Calculated properties

Q: What does r2SCAN give for an O atom (bonded to 1 In, 1 Ga and 1 Zn; 2.37 Å from the defect) at interstitial H (charge -1; as a hydroxyl; nearest metals Zn at 2.4 Å, Ga at 2.6 Å, In at 2.6 Å, In at 2.7 Å and Ga at 2.9 Å) in amorphous InGaZnO4 of low density (5.24 g/cm³) (remark: not checked against measurements; a learned potential made the glass; metals trap two of the electrons, and in HSE06 such forms are almost never as stable as charge +1; without the cell's charged background, about 0.2 eV higher per unit of positive charge; with the core hole its sign may differ)?
A: The initial-state O 1s binding-energy shift (relative to its element's mean in the defect-free film) is -0.33 eV and the initial-state O 1s binding-energy shift (relative to the same atom without the defect) is 0.09 eV.